Calculated properties

Crystal; Space group; Theory; Electron effective mass [m_e]
MgZn5S4Te2; P3m1; r²SCAN; 0.18